Computed values

NaSrAs (space group P-62m)
functional: r2SCAN
ρ_calc: 3.81 g/cm3
energy relative to the most stable decomposition products: -75 meV/atom
cohesive energy: 2.98 eV per atom

Ti5CuSb3 (space group P63/mcm)
functional: r2SCAN+rVV10
ρ_calc: 7.12 g/cm3
energy relative to the most stable decomposition products: -40 meV/atom
cohesive energy: 4.70 eV per atom
DOS at EF: 0.52 per eV per atom

Cs₂SiS₃ (space group C2/m, #12)
functional: derived from HSE06, and from the study of self-trapping (r2SCAN, with the carrier's self-interaction removed), with any spin-orbit correction
theoretical energy gap, corrected for any spin-orbit coupling, minus the depth of the self-trapped hole (STH) state measured from the VBM: 2.59 eV

Fe2Ni (space group Cmcm), (151) surface
functional: r2SCAN
E_surf: 2.43 J/m2

Mg5Rh3 (space group I4/mmm)
functional: r2SCAN
ρ_calc: 5.63 g/cm3
energy relative to the most stable decomposition products: 22 meV/atom
cohesive energy: 3.53 eV per atom
DOS at EF: 0.28 per eV per atom

inverse perovskite Ti₃InN(100)
functional: PET-MAD, on structures that it relaxed and DFT didn't
remark: on the Ti2N side of (100), with the saddle 0.40 eV below the gas
activation energy for dissociative chemisorption of H₂O(g) (ML potential energies and geometries): 0.00 eV

NaLa₂IrO₆ (space group P2₁/c, #14)
functional: r2SCAN
ρ_calc: 7.31 g/cm3
energy relative to the most stable decomposition products: -24 meV/atom
cohesive energy: 5.82 eV per atom

Sc₄Co₃Ru(110) (space group Im3̄m, #229)
functional: r2SCAN
E_surf: 1.89 J/m2

Zr2CSe MAX phase (space group P63/mmc)
functional: r2SCAN
net magnetization: 0.00 μB/atom

Ir₃Si₅ (space group P2₁/c, #14), Fe at an interstitial site
functional: r2SCAN, against HSE06's band edges
donor level below the CBM: 1.14 eV
deepest defect energy level (above the VBM or below the CBM, whichever is closer): 0.35 eV

BeB2C2 (space group Pmmn), (010) surface
functional: r2SCAN+rVV10
E_vac − E_VBM: 3.73 eV

L12 Pt₃Ga(111) (space group Pm3̄m, #221)
functional: r2SCAN
E_surf: 1.61 J/m2

ordered CdTe₀.₅Se₀.₅ (space group P4̄m2, #115), Te-site Ge
functional: r2SCAN+rVV10, against HSE06's band edges
donor level below the CBM: 1.14 eV
acceptor transition level relative to the valence band maximum: 1.00 eV
deepest defect energy level (above the VBM or below the CBM, whichever is closer): 0.36 eV
defect PL peak position: 0.72 eV
classical capture barrier: 0.47 eV

Tm6ReO12 (space group R-3)
functional: r2SCAN
ΔHf: -3.57 eV per atom

Cs₂Sn₂Se₅ (space group C2/c, #15)
functional: DD-r2SCANH with spin-orbit coupling
theoretical Eg: 2.06 eV

MoCr7 (space group R-3m), no spin
functional: r2SCAN
average volume per atom: 11.9 Å³ per atom

SrGaP(011) (space group Pnma, #62)
functional: r2SCAN
E_surf: 0.78 J/m2

pyroxene-type BiGaO₃
functional: an optimally tuned hybrid with spin-orbit coupling
theoretical Eg: 3.34 eV

Hf₆Zr₃N (space group Cmc2₁, #36)
functional: r2SCAN
ΔHf: -0.42 eV per atom

YO(NO₃) (space group Pcca, #54)
functional: DD-r2SCANH with spin-orbit coupling
theoretical Eg: 6.09 eV

Zr₃NbC₄(011̄8) (space group R3̄m, #166)
functional: r2SCAN
r2SCAN molecular adsorption energy of H₂O: -0.70 eV

Tl₃SiTe₃ (space group P1̄, #2), neutral Tl vacancy, Tl-rich conditions
functional: r2SCAN+rVV10
energy of formation: 1.09 eV

Na₂SiN₂ (space group Ibam, #72)
functional: HSE06
theoretical Eg: 3.61 eV

SmIr3P (space group I4mm)
functional: r2SCAN
ρ_calc: 14.93 g/cm3
energy relative to the most stable decomposition products: -29 meV/atom
DOS at EF: 0.52 per eV per atom